Simulation summary

r2SCAN gives Ge substituting for As in AlIn3As4 (P-43m) (1 in 16) a unit cell dimension a of 5.998 Å, a doped-site bond distance d_avg, averaged over the 4 nearest neighbours of 2.566 Å and a ΔV_atom/V_atom of 0.179 %.
HSE06 predicts that Ga3AlBAs5 (Cm) has a unit cell dimension a of 12.88 Å, a unit-cell parameter b of 3.877 Å, a c-axis length of 9.541 Å, a ρ_calc of 4.957 g/cm3, an average distance from each atom to its closest neighbor of 2.309 Å and a conventional-cell β of 119.0 deg.
r2SCAN gives Au1 Hf4 Ni3 (Pm) a unit cell dimension a of 5.359 Å, a unit-cell parameter b of 4.108 Å, a c-axis length of 6.634 Å, a ρ_calc of 13.24 g/cm3, an average distance from each atom to its closest neighbor of 2.657 Å and an avg. distance from Au to its 9 NNs of 2.770 Å.
r2SCAN gives C2 S2 Sc3 Y1 (P3m1) a unit cell dimension a of 3.516 Å and a c-axis length of 12.18 Å.